Computed values

Crystal & Symmetry & Case & Method & Remark & Calculated bandgap energy [eV] \\
\hline
SrPtWO6 (11-20) surface & P312, No. 149 & d_slab = 5.2 Å & DFT (PBEsol) & doubtful: the gap is so narrow that the bands may be crossed or inverted & 0.11 \\
V2MnPd6 (100) surface & C2/m, No. 12 & d_slab = 8.1 Å & TM & - & 0.00 \\
CaMg5Sn6 & - & thin (010)-oriented layer, thickness ≈ 14 Å, indexed as {110} in the underlying tetragonal cell, Zn substituted for the outermost Mg & DFT (PBEsol) & - & 0.00 \\
Ba2GaSe (001) surface & Cmcm, No. 63 & d_slab = 4.5 Å & DFT (PBEsol) & - & 0.00 \\
MgHf4N5 & - & thin (001)-oriented layer, film thickness ~9 Å, {100}-oriented with respect to the parent cubic axes, Zn in place of the outermost Mg & HSE06 hybrid DFT & - & 0.00 \\
SnCSi8 & Cm, No. 8 & - & HSE06 hybrid DFT & - & 0.00 \\
YPt2Sn & - & thin (10-10)-oriented layer, roughly 12 Å in thickness, outermost Pt sites occupied by Pd & HISS & - & 0.00 \\
Zr3VIn2C2 (11-20) surface & P3m1, No. 156 & d_slab = 4.9 Å & HSE06 hybrid DFT & - & 0.00 \\